Simulation summary

When In3BN4 (P-43m) is calculated with DFT-LDA, the Poisson's ratio (Voigt–Reuss–Hill average) is 0.301, the longitudinal wave velocity of the polycrystalline aggregate is 6.488 km s⁻¹, the isotropic aggregate VS is 3.461 km s⁻¹ and the elastic-constant Debye temperature TD is 499.7 K.